Q: What does r2SCAN give for SnAl2ZnSb4 (I-42m, tetragonal)?
A: The hole mass (harmonic mean over directions) is 0.127 m_e.

Q: What does N12 give for HgWO4 (I41/a) (remark: doubtful)?
A: The hole mass (harmonic mean over directions) is 2.574 m_e.

Q: What does r2SCAN give for B2NP (R3m)?
A: The hole mass (harmonic mean over directions) is 0.289 m_e.

Q: What does PBEsol give for Al2AsSb (P3m1, trigonal)?
A: The hole mass (harmonic mean over directions) is 0.222 m_e, the shear modulus (Hill average) is 32.32 GPa, the Young's modulus (Hill average) is 82.36 GPa, the elastic constant C11 is 107.7 GPa and the elastic constant C12 is 41.14 GPa.

Q: What does rVV10 give for Cu2N2C2SO (Pm, monoclinic) (remark: doubtful)?
A: The hole mass (harmonic mean over directions) is 1.197 m_e.

Q: What does SCAN+rVV10 give for InLuC3N6 (R3, rhombohedral) (remark: doubtful: the cell isn't fully relaxed)?
A: The hole mass (harmonic mean over directions) is 1.348 m_e and the energy of mixing from Lu2C3N6 and In2C3N6 in the R32 structure is -0.581 meV/atom.

Task: estimate the TASK result for TiSiC2 (P-4m2, tetragonal).
Answer: hole mass (harmonic mean over directions) 1.462 m_e

Q: What does optPBE-vdW give for AlBeSiP3 (Cc, monoclinic)?
A: The hole mass (harmonic mean over directions) is 0.439 m_e.

Task: estimate the PBEsol result for HfNa2Br6 (C2/m, monoclinic).
Answer: hole mass (harmonic mean over directions) 1.457 m_e

Q: What does PBEsol give for Na2SiS3 (Cmc21, orthorhombic)?
A: The hole mass (harmonic mean over directions) is 1.244 m_e, the shear modulus (Hill average) is 11.61 GPa, the Young's modulus (Hill average) is 30.88 GPa, the Poisson's ratio (Hill average) is 0.330 and the longitudinal speed of sound in a polycrystal is 4.794 km/s.

Q: What does PBEsol give for YLiSSe (R3m, rhombohedral)?
A: The hole mass (harmonic mean over directions) is 0.756 m_e, the shear modulus (Hill average) is 29.46 GPa, the Young's modulus (Hill average) is 73.53 GPa, the elastic constant C11 is 107.9 GPa and the elastic constant C12 is 30.86 GPa.

Task: estimate the mBEEF result for Mg2AsPS6 (R3, rhombohedral).
Answer: hole mass (harmonic mean over directions) 1.166 m_e

Task: estimate the v2-sregTM result for Zn4S2SeTe (I-4, tetragonal).
Answer: hole mass (harmonic mean over directions) 0.377 m_e

Q: What does HISS give for Cd3Mg5C4 (P-43m, cubic)?
A: The hole mass (harmonic mean over directions) is 0.470 m_e, the shear modulus (Hill average) is 53.58 GPa, the Young's modulus (Hill average) is 137.7 GPa, the highest zone-centre vibration of the computed cell is 516.8 cm⁻¹, the Poisson's ratio (Hill average) is 0.285 and the longitudinal speed of sound in a polycrystal is 5.976 km/s.

Task: estimate the rVV10 result for AuS2I (C2221, orthorhombic) (remark: doubtful: two programs disagree under rVV10).
Answer: hole mass (harmonic mean over directions) 1.488 m_e

Q: What does r2SCAN+D4 give for Cd3Mg2S3Te2 (R3m, rhombohedral)?
A: The hole mass (harmonic mean over directions) is 0.366 m_e.

Q: What does SCAN+rVV10 give for Bi4Te4SeS (P2/m, monoclinic) (remark: doubtful: the gap is so narrow that the bands may be inverted)?
A: The hole mass (harmonic mean over directions) is 0.110 m_e.

Task: estimate the PBEsol result for Ba3Br5Cl (Amm2) (remark: doubtful).
Answer: hole mass (harmonic mean over directions) 0.970 m_e

Q: What does r2SCAN+D3(BJ) give for Zn3Sb6SeS2 (Cm, monoclinic)?
A: The hole mass (harmonic mean over directions) is 0.224 m_e, the highest zone-centre vibration of the computed cell is 330.4 cm⁻¹ and the energy of mixing from ZnSb2Se and ZnSb2S in the R3m structure is -1.227 meV/atom.

Q: What does LDA give for Cs2TeS2 (Cmc21, orthorhombic)?
A: The hole mass (harmonic mean over directions) is 0.850 m_e.

Task: estimate the LDA result for Ga4S4TeSe (Imm2, orthorhombic) (remark: doubtful).
Answer: hole mass (harmonic mean over directions) 0.545 m_e

Q: What does vdW-DF3-opt1 give for AgBSeS (Cc, monoclinic)?
A: The hole mass (harmonic mean over directions) is 0.625 m_e and the energy of mixing from AgBS2 and AgBSe2 in the C2/c structure is 1.596 meV/atom.

Task: estimate the MS1 result for IrRbS2 (P-3m1, trigonal).
Answer: hole mass (harmonic mean over directions) 0.958 m_e

Task: estimate the rVV10 result for BaO4Br2 (Ccce, orthorhombic).
Answer: hole mass (harmonic mean over directions) 1.936 m_e, shear modulus (Hill average) 13.67 GPa, Young's modulus (Hill average) 35.41 GPa, Poisson's ratio (Hill average) 0.296 and longitudinal speed of sound in a polycrystal 3.235 km/s